First-principles data

Q: What does r²SCAN+rVV10 give for the reaction O-BMe2* + O3 → O-BMe(OOOMe)* (oxidant's insertion; following O-H* + BMe3 → O-BMe2* + CH4; the grafted B is bonded to one O of the surface) on α-cristobalite SiO2(101) surface with a single-silanol density of 4.9 nm⁻² (1.63 nm² simulation cell)?
A: The ΔE_ZPE of adsorption, prior to reaction is 0.02 eV.